{"formula": "supported Bi_6 cluster on bare ZrN(100)", "case": "lowest-energy structure found, unreacted with the surface", "xc": "DFT-PBEsol", "remark": "the same calculation in r2SCAN+rVV10 missed its lab check; the program warned about an electronic state; the flat form isn't level", "adatom detachment energy (one atom, final state an isolated adatom) [eV]": -0.20}